DFT results

r2SCAN on HSE06 geometries run on OZn, nearest-neighbor Ag_{Zn}–Mg_{Zn} pair, charge 0, spin 1/2, about C1 symmetry, nucleus: Zn with 4 O at 1.96 to 1.99 Å, 3.06 Å from the atom with the most spin (remark: the isotropic part lacks core polarization) finished: isotropic ⁶⁷Zn hyperfine coupling a = -6.33 MHz, axial ⁶⁷Zn hyperfine coupling b (A∥ = a + 2b) = 0.92 MHz